Simulation summary

Compound & Case & Method & Remark & Result \\
\hline
Zr3Cu4Si2 on top of AlN(000-1) & - & r2SCAN with HSE06 band edges & this method failed its lab check & Schottky barrier height for electrons 0.50 eV; Schottky barrier height for holes 5.11 eV \\
Pd4S(110)/SrGeO3(11-1) interface & - & r2SCAN+rVV10 & this method failed a lab check: work of separation & interface separation energy 0.90 J m⁻² \\
Pt2Si(100)/cubic GeTe(100) interface & - & r2SCAN+rVV10 & this method failed a lab check: work of separation & interface separation energy 1.42 J m⁻² \\
a-Si0.9Hf0.1O2/single-layer MoTe2 & - & r2SCAN with hybrid band edges & a learned potential made the glass; this method failed its lab check & conduction-band offset ΔE_c (barrier for electrons) 2.294 eV; valence-band offset ΔE_v (barrier for holes) 5.465 eV \\
V3Pt on top of CdSe(0001) & - & r2SCAN & - & interfacial energy 1.03 J m⁻² \\
NbIr(100)/CuS2(100) interface & - & r2SCAN+rVV10 & - & interface separation energy 4.13 J m⁻²; shortest interatomic distance across the interface 2.28 Å; ΔΦ (film relative to the substrate) -1.55 eV \\
hexagonal C(0001)/InGaN2(010) [wurtzite (10-10)] interface & - & r2SCAN+rVV10 & - & shortest interatomic distance across the interface 3.11 Å; dipole-induced potential shift at the interface -0.74 eV \\
Ir(111)/LaInO3(001) & - & r2SCAN+rVV10 & this method failed a lab check: a work of adhesion's change between two substrates & work of interfacial separation per unit area 1.99 J m⁻²; work of adhesion W_ad (at most 2γ_metal) 1.99 J m⁻²; wetting angle θ 108 deg \\
GaAs–AlAsP (P content 62.5%) heterointerface on a (001) GaAs substrate & - & HSE06+SOC & - & conduction band offset E_c(second layer) − E_c(first layer) -0.186 eV; valence band offset E_v(first layer) − E_v(second layer) 0.778 eV; computed E_g(first layer) 1.304 eV; computed E_g(second layer) 1.895 eV \\
YGa2 on AlGaN2(0001) & - & r2SCAN with HSE06 band edges & this method failed its lab check & Schottky barrier height for electrons 1.76 eV; Schottky barrier height for holes 2.43 eV \\
Pm-3m Ni3Si(111) on P63/mmc MnTe(0001) & - & r2SCAN+rVV10 & - & shortest interatomic distance across the interface 2.50 Å; dipole-induced potential shift at the interface -0.08 eV \\
Pt_Co at the CoSi2(001)/Si0.5Ge0.5(001) interface & 1.62×10¹⁴ per cm² & r2SCAN & an idealized interface; this method failed its lab check & electron Schottky barrier height 0.28 eV; p-type SBH 0.32 eV \\
ScSi on top of Si(001), with Pt segregated at the interface & - & r2SCAN & - & interfacial energy 0.59 J m⁻² \\
Cu(001) on LiCl(110) (rock salt structure) & - & r2SCAN+rVV10 with HSE06 band edges & - & Schottky barrier height for electrons 3.59 eV \\
TiAl(101)/HfC(001) & - & r2SCAN+rVV10 & - & work of interfacial separation per unit area 2.57 J m⁻²; work of adhesion W_ad (at most 2γ_metal) 2.57 J m⁻²; wetting angle θ 75 deg; vertical distance across the interface 1.79 Å \\
monolayer Cu2WS4 stacked on monolayer MoSTe & - & r2SCAN+rVV10 & - & interlayer adhesion energy 14.81 meV/Å^2; d_interlayer 3.496 Å; interface dipole (ID) 0.084 eV \\